Q: What does LAK give for hexagonal nickel indium tin oxide NiIn2SnO6 (#187) (biaxial ε∥ = +2.4%, (0001) plane)?
A: The DOS within ~0.2 eV of EF is 0.146 states/eV per atom.

Q: What does PBEsol give for ErLiH2F2 (R3m) (at 8 GPa)?
A: The total magnetic moment per atom is 0.50 μB/atom.

Task: estimate the r2SCAN result for monoclinic CaMgNH (#5).
Answer: volume 13.1 Å³/atom

Q: What does PBEsol give for monoclinic yttrium scandium aluminum nitride YSc2AlN4 (#10) (-4.5% [010] uniaxial strain)?
A: The volume is 11.2 Å³/atom.

Q: What does PBE give for wurtzite zinc selenide (#186) (biaxial ε∥ = +2%, (0001) plane)?
A: The strain energy per atom is 6.292 meV/atom and the average in-plane stress (tensile positive) is 2.205 GPa.

Task: estimate the PET-OMAD-S (machine-learned potential) result for tetragonal indium aluminum arsenide In2AlAs3 (#119) (in the unit cell of In2AlP3) (remark: without LO-TO splitting).
Answer: ω_max(Γ) 385 cm^-1

Q: What does PBE+D3(BJ) give for TaTe2 (R3m)?
A: The calculated density is 9.436 g/cm³, the mean nearest-neighbour (NN) spacing is 2.788 Å, the lattice constant a is 3.636 Å, the c-axis length is 20.11 Å and the ⟨dNN⟩ (Te site, 3-fold coordination) is 2.789 Å.
Experiment gives TaTe2 (C2/m) a density of 9.4 g/cm³.

Task: estimate the PET-MAD-S 1.6 (machine-learned potential) result for Cs4SeS4 (P-43m).
Answer: bulk modulus B0 15 GPa